Calculated properties

- Zr₄CoCu₃ (No. 25), neutral Zr-on-Co antisite defect, 32 atoms/cell: r²SCAN DOS within ~0.4 eV of EF 0.968 states/eV per atom
- Ta₂Pt₃S₂Se₈ (No. 12): r2SCAN+D3(BJ) DOS within ~0.4 eV of EF 0.282 states/eV per atom
- Hf₃NbMn₈ (No. 156), Hf-site vanadium (next to 1 Hf, 12 Mn and 3 Nb), substituted fraction x = 1/9: PBEsol DOS within ~0.4 eV of EF 1.366 states/eV per atom, spin polarization near the Fermi level 3.52 %, largest local magnetic moment (spin contribution) 0.474 μ_B
- FeCo₂Ni₂ (No. 107): vdW-DF-cx DOS within ~0.4 eV of EF 1.148 states/eV per atom, spin polarization near the Fermi level -47.59 %, largest local magnetic moment (spin contribution) 2.548 μ_B
- ScZn2Ga (P4/mmm), neutral Sc-on-Zn antisite, 32-atom cell: PBEsol DOS within ~0.4 eV of EF 0.562 states/eV per atom
- V₅S₈ (No. 12), S-site Br (site 2 of 3), substituted fraction x = 1/16: PBEsol (remark: doubtful: the moment doesn't fit the electron count, so bands are partly filled on this k-mesh) DOS within ~0.4 eV of EF 0.638 states/eV per atom, spin polarization near the Fermi level 19.86 %, net spin magnetization integrated over the cell 3.421 μ_B, largest local magnetic moment (spin contribution) 1.462 μ_B
- ZnGeTe (No. 156): PBEsol DOS within ~0.4 eV of EF 0.382 states/eV per atom
- Co₄Ga₃Ge (No. 123), Co-site Ir (8-fold site), substituted fraction x = 1/16: PBEsol DOS within ~0.4 eV of EF 0.562 states/eV per atom, net spin magnetization integrated over the cell 5.948 μ_B, largest local magnetic moment (spin contribution) 0.587 μ_B
- TiNbMnRu (No. 99): HSE12s DOS within ~0.4 eV of EF 0.237 states/eV per atom
- Y₃Si (No. 62), neutral missing Y atom (14-fold site), 32 atoms/cell: HSE06 DOS within ~0.4 eV of EF 0.898 states/eV per atom
- ordered Ta₀.₅Nb₀.₅W (No. 216): LDA DOS within ~0.4 eV of EF 0.673 states/eV per atom, GH 90.61 GPa, VRH Young's modulus 244.4 GPa, C11 427.2 GPa, C12 190.1 GPa, C44 75.61 GPa
- NbFeIrAl (No. 216), neutral Ir-on-Nb antisite defect, 32 atoms/cell: PBEsol DOS within ~0.4 eV of EF 0.555 states/eV per atom, spin polarization near the Fermi level 44.02 %, net spin magnetization integrated over the cell 7.847 μ_B, largest local magnetic moment (spin contribution) 1.656 μ_B